{"formula": "amorphous form of InGaZnO4", "case": "O atom (bonded to 1 In, 1 Ga and 2 Zn at 1.83 to 2.28 Å), defect-free, quenched sample 2", "xc": "HSE06 on r²SCAN geometries", "remark": "such values missed their lab check; a learned potential made the glass", "quadrupole coupling C_Q of ¹⁷O [MHz]": 2.20}